Calculated properties

With LDA on r2SCAN+rVV10 geometries, we obtain for a free-standing HfO₂ slab (parent phase: non-polar orthorhombic Pbcn, orientation: (111), cation layers: 5) (orientation referred to a 4.9 Å × 5.7 Å × 5.2 Å cell, in-plane strain εxx = εyy = -1.5%, uncovered faces) (remark: not checked against measurements; the film left that phase as it relaxed, and what it became depends on the search) an excess energy per surface area (mean of both faces, relative to the equally strained crystal) of 1.097 J/m², an energy relative to the bulk monoclinic (P21/c) phase without strain of 504.5 meV per cation and a magnitude of the difference between its faces' vacuum levels of 0.00 eV.

Calculations on a substrate-free Hf₀.₅Zr₀.₅O₂ film with a thickness of 8 cation layers, cut parallel to the (011) plane of the polar Pca21 crystal (polar axis along c, alternating Hf and Zr planes, 3 HF adsorbed per 37 Å² surface cell on each side) with PBEsol on r2SCAN+rVV10 geometries (remark: not checked against measurements; includes the effect of the field from its faces' net charge) yield an excess energy per surface area (mean of both faces, relative to the crystal and free HF at 0 K) of -0.724 J/m² and an energy relative to the bulk monoclinic (P21/c) phase and free HF at 0 K of -156.4 meV per cation.

Calculations on a free-standing ZrO₂ slab (parent phase: monoclinic P21/c, orientation: (1̄01), cation layers: 4) (without adsorbed species) with r2SCAN on r2SCAN+rVV10 geometries (remark: not checked against measurements; the film left that phase as it relaxed, and what it became depends on the search) yield an excess energy per surface area (mean of both faces, relative to the crystal) of 1.376 J/m², an energy relative to the bulk monoclinic (P21/c) phase of 759.8 meV per cation and a magnitude of the difference between its faces' vacuum levels of 0.00 eV.